DFT results

* Al1 Co1 Ga2 in Cmcm: DFT (r2SCAN) calculated Eg 0.00 eV
* ordered ThCd0.5Zn0.5AsN in P4/nmm: r2SCAN+rVV10 G-modulus 48 GPa, Young's modulus 120 GPa
* Pd1 Ta1 W2 in P4/nmm: DFT (r2SCAN) ρ 16.90 g/cc, energy above the convex hull of competing phases 28 meV atom⁻¹, cohesive energy (E_coh) 7.20 eV per atom, D(EF) 0.36 per eV per atom
* Nb1 Si1 W1 in P-62m: DFT (r2SCAN) ΔEf -0.47 eV per atom
* Cd1 Cl4 Li2 in Fd-3m: r2SCAN+rVV10 net spin moment 0.00 μ_B/atom
* Mn3 Na2 O7 in P-1: r2SCAN+U ΔEf -1.95 eV per atom
* Hf7ZrO16 in P-1, (11-3) surface: DFT (r2SCAN) (remark: with the H2O split) E_ads(H2O) on a metal or metalloid ion -1.47 eV, H2O adsorption energy minus NH3 adsorption energy on a metal/metalloid cation -0.19 eV
* Ni2 Si1 Zn3(111) surface in Fd-3m, sites: 1: RPA, on RPBE's structures sulfur adsorption energy in the random phase approximation -2.24 eV
* Be1 Mg2 Te4 Zn1 in Pc: r2SCAN+rVV10, without spin-orbit coupling, averaged at 300 K, over all directions average effective mass of holes 1.05 m_e
* TaMnSb in F-43m: DFT (r2SCAN) cell volume per atom 18.4 Å³/atom
* ordered Sr0.5Ca0.5O2 in C2: hybrid DFT (HSE06) calculated Eg 5.10 eV
* Ir1 Mg1 Ni1 in Cmcm: DFT (r2SCAN) (remark: the magnetic order is undecided) net spin moment 0.00 μ_B/atom
* Cu2 O3 Ti1(101) surface in P4/mmm: DFT (r2SCAN) surface energy 0.55 J m⁻²
* Ag9Sb8O24 in Pm, element: Ag, temperature: 600, vacancies: 0: PET-MAD corrected by r2SCAN, by classical dynamics log Ag tracer diffusivity (or upper bound) in the defect-free crystal at 600 K -5.30 log₁₀ of cm²/s, activation energy of silver self-diffusion in the defect-free crystal from molecular dynamics with a DFT-corrected interatomic potential 0.07 eV
* Bi1 Cu1 S2 in Pnma: rev-vdW-DF2 net spin moment 0.00 μ_B/atom
* BiTe2 in P-3m1, (20-21) surface: rev-vdW-DF2 E_vac − EF 4.61 eV